| Compound | System | Method | Remark | Result |
|---|---|---|---|---|
| CH3CH2OH on Mo(110) with 8.0 preadsorbed Cl atoms per nm² | surface cell area 1.12 nm² | optB88-vdW//rev-vdW-DF2 | the same calculation in rev-vdW-DF2 missed its lab check on clean surfaces | surface binding energy of the adsorbate, Eb (negative if bound) -0.70 eV; ΔΔE_ads vs. clean surface (positive = weaker binding) 0.26 eV |
| Ir(MeCp)(cod) adsorbed on Ir(211) precovered with 5.5 H per nm² | 1.82 nm² cell, cod: 1,5-cyclooctadiene | optB88-vdW//rev-vdW-DF2 | the same calculation in rev-vdW-DF2 missed its lab check on clean surfaces; an adsorbate's ring lies on the surface, and has nearly left its metal | surface binding energy of the adsorbate, Eb (negative if bound) -3.03 eV |